Simulation summary

Crystal	Space group	Method	Remark	Result
Bi2CaO4	#166	rVV10	-	C44 -0.24 GPa
Mg2IrCu3	R-3m	SevenNet-0 (machine-learned potential)	-	C44 35.96 GPa; νH 0.351; longitudinal wave velocity of the polycrystalline aggregate 4.655 km s⁻¹; transverse sound velocity vt of the polycrystalline aggregate 2.227 km s⁻¹; θD from elastic constants 303.1 K
CuInAl3GaS8	R3m	SevenNet-0 (machine-learned potential)	-	C44 23.69 GPa; νH 0.342; longitudinal wave velocity of the polycrystalline aggregate 5.733 km s⁻¹; transverse sound velocity vt of the polycrystalline aggregate 2.810 km s⁻¹; θD from elastic constants 352.7 K
Mg2SiTe4	I-42m	SevenNet-0 (machine-learned potential)	doubtful: it relaxed to a cell whose proportions differ from the given one's by over 8%	C44 13.85 GPa; frequency of the highest optical mode at Γ in the computed cell 324.7 cm^-1; νH 0.306; longitudinal wave velocity of the polycrystalline aggregate 3.062 km s⁻¹; transverse sound velocity vt of the polycrystalline aggregate 1.618 km s⁻¹; θD from elastic constants 166.0 K
Pt9MgAl2	P-3m1	PET-OMat-S (machine-learned potential)	-	C44 57.14 GPa; νH 0.342; longitudinal wave velocity of the polycrystalline aggregate 4.132 km s⁻¹; transverse sound velocity vt of the polycrystalline aggregate 2.023 km s⁻¹; θD from elastic constants 273.2 K
Ga2GeS	I-42d	GGA-PBEsol	-	C44 44.45 GPa; νH 0.265; longitudinal wave velocity of the polycrystalline aggregate 4.837 km s⁻¹; transverse sound velocity vt of the polycrystalline aggregate 2.736 km s⁻¹; θD from elastic constants 323.8 K
RbKHgTe	F-43m	GGA-PBEsol	-	C44 12.30 GPa; νH 0.257; longitudinal wave velocity of the polycrystalline aggregate 2.369 km s⁻¹; transverse sound velocity vt of the polycrystalline aggregate 1.355 km s⁻¹; θD from elastic constants 135.8 K
TlPdTiLi	#216	GGA-PBEsol	-	C44 76.31 GPa; νH 0.323; longitudinal wave velocity of the polycrystalline aggregate 4.299 km s⁻¹; transverse sound velocity vt of the polycrystalline aggregate 2.199 km s⁻¹; θD from elastic constants 291.6 K
Hg3Zn2Te5	#119	GGA-PBEsol	-	C44 24.07 GPa; νH 0.332; longitudinal wave velocity of the polycrystalline aggregate 3.071 km s⁻¹; transverse sound velocity vt of the polycrystalline aggregate 1.542 km s⁻¹; θD from elastic constants 162.7 K
Ba2Cd2O2SeTe	P3m1	SevenNet-0 (machine-learned potential)	-	C44 16.75 GPa; νH 0.341; longitudinal wave velocity of the polycrystalline aggregate 3.534 km s⁻¹; transverse sound velocity vt of the polycrystalline aggregate 1.737 km s⁻¹; θD from elastic constants 191.6 K
BeInAlTe4	I-4	MACE-MPA-0 (machine-learned potential)	-	C44 28.28 GPa; frequency of the highest optical mode at Γ in the computed cell 451.2 cm^-1; νH 0.272; longitudinal wave velocity of the polycrystalline aggregate 3.557 km s⁻¹; transverse sound velocity vt of the polycrystalline aggregate 1.990 km s⁻¹; θD from elastic constants 208.3 K
Pd2NiGe4	R-3m	MACE-MPA-0 (machine-learned potential)	-	C44 47.13 GPa; νH 0.363; longitudinal wave velocity of the polycrystalline aggregate 4.301 km s⁻¹; transverse sound velocity vt of the polycrystalline aggregate 1.996 km s⁻¹; θD from elastic constants 261.8 K
Co2ZrP2	#164	MACE-MPA-0 (machine-learned potential)	-	C44 97.50 GPa; νH 0.289; longitudinal wave velocity of the polycrystalline aggregate 6.266 km s⁻¹; transverse sound velocity vt of the polycrystalline aggregate 3.412 km s⁻¹; θD from elastic constants 469.0 K
CdEu4STe4	#160	PET-OMat-S (machine-learned potential)	-	C44 21.56 GPa; νH 0.288; longitudinal wave velocity of the polycrystalline aggregate 3.117 km s⁻¹; transverse sound velocity vt of the polycrystalline aggregate 1.700 km s⁻¹; θD from elastic constants 177.8 K
CuAsO4	#82	PET-MAD-S 1.6 (machine-learned potential)	-	C44 28.45 GPa; νH 0.225; longitudinal wave velocity of the polycrystalline aggregate 4.413 km s⁻¹; transverse sound velocity vt of the polycrystalline aggregate 2.630 km s⁻¹; θD from elastic constants 368.4 K
BiLi2Rb	#225	GGA-PBEsol	-	C44 3.78 GPa; νH 0.330; longitudinal wave velocity of the polycrystalline aggregate 2.607 km s⁻¹; transverse sound velocity vt of the polycrystalline aggregate 1.315 km s⁻¹; θD from elastic constants 148.3 K